Ta2ScLuO8 [P2] (under biaxial strain of +0.75% in the (100) plane) was studied in LAK (remark: doubtful), where its CBM effective mass equals 1.84 m0. K4Cs2I5Br [Amm2] ([001], [010] shear strain component = +3.6%) was studied in HSE, where its CBM effective mass equals 0.37 m0. C20H10N2 [P-1] (pressurized to 3 GPa) was studied in rVV10, where its CBM effective mass equals 2.18 m0. Within GGA-PBEsol, post-perovskite Ga2O3 is found to have a CBM effective mass of 0.18 m0. When Ga2O3 (β, C2/m) is measured, the electron mass is 0.28 m_e. Within GGA-PBEsol, YScInN3 [Imm2] is found to have a CBM effective mass of 0.38 m0. Within r²SCAN+D3(BJ), C16H16N2Se4 [P-1] (remark: doubtful) is found to have a CBM effective mass of 2.41 m0. Within rMS-RPBEl, CIn4Cl6O [R3m] (pressurized to 1 GPa) (remark: doubtful) is found to have a CBM effective mass of 0.55 m0. Within rVV10, C6H14P4O4Te2 [P-1] (-2.4% biaxial strain in the (001) plane) is found to have a CBM effective mass of 0.81 m0. Mg2C3 [Pnnm] (-1% biaxial strain in the (001) plane) was studied in HSE, where its CBM effective mass equals 0.44 m0. Within TASK, Pb3MgS3Se [R3m] is found to have a CBM effective mass of 0.31 m0. Within PBEsol+D3, SrAsH [R3m] (under biaxial strain of +1.5% in the (0001) plane) is found to have a CBM effective mass of 0.36 m0. Within HSE, MnCsI3 [Pm-3m] is found to have a CBM effective mass of 0.23 m0. BaLi4Bi2 [R-3m] was studied in HSE, where its CBM effective mass equals 0.36 m0. Within r²SCAN, CdMgSeTe [R3m] is found to have a CBM effective mass of 0.16 m0. Within TASK, ordered In0.5Ga0.5S [P3m1] (in the unit cell of InGaSe2) is found to have a CBM effective mass of 0.29 m0. ordered MgS0.8Te0.2 [I-4] was studied in r²SCAN, where its CBM effective mass equals 0.25 m0. Within GGA-PBEsol, AgLi2F3 [P-3m1] (pressurized to 1.5 GPa) is found to have a CBM effective mass of 1.06 m0. Within mBJ, Ti2LaNaO6 [P4/mmm] is found to have a CBM effective mass of 0.88 m0. Within r²SCAN, SrB2S4 [Cccm] is found to have a CBM effective mass of 0.61 m0. Within rVV10, Pb4H8N2S2 [C2/c] is found to have a CBM effective mass of 0.66 m0. Within r²SCAN, PbLaO2Br [I4mm] is found to have a CBM effective mass of 0.47 m0. Within AM05, TlHgCsCl6 [P312] is found to have a CBM effective mass of 0.89 m0. Within LDA, C16H2Br2F10N4 [P-1] (pressurized to 2 GPa) (remark: doubtful) is found to have a CBM effective mass of 8.38 m0. Pb2Lu2O5 [P4/mmm] was studied in HISS+SOC, where its CBM effective mass equals 0.33 m0. Within r²SCAN+D3(BJ)-ATM, C2N2S [Pbca] (under biaxial strain of +3% in the (100) plane) is found to have a CBM effective mass of 1.75 m0. Within GGA-PBEsol, Zn2SSe [Cm] (+1% uniaxial strain along [100], other dimensions held) is found to have a CBM effective mass of 0.13 m0. Within HSE, Cs2CuAuCl2Br4 [I4/mmm] (-2% uniaxial strain along [100]) is found to have a CBM effective mass of 0.51 m0. K3RbCl8F4 [I4/mmm] was studied in GGA-PBEsol, where its CBM effective mass equals 0.49 m0. Within vdW-DF3-opt2, SbCl5 [P21/c] (pressurized to 2 GPa) is found to have a CBM effective mass of 0.74 m0. Within vdW-DF3-opt2, urea phase IV (CH4N2O) (pressurized to 0.5 GPa) is found to have a CBM effective mass of 1.12 m0. Within GLLB-SC, Ge3Cl2Br4 [P-3m1] (remark: doubtful: the result may have an error that comes from the set-up or the analysis) is found to have a CBM effective mass of 0.54 m0. Within r²SCAN+rVV10, Cu2MnHfS4 [I-42m] is found to have a CBM effective mass of 1.03 m0.